{"formula": "K4Br2IClF4", "sg": "No. 38", "xc": "SevenNet-l3i5 (machine-learned potential)", "remark": "without LO-TO splitting", "highest zone-center phonon [cm-1]": 294}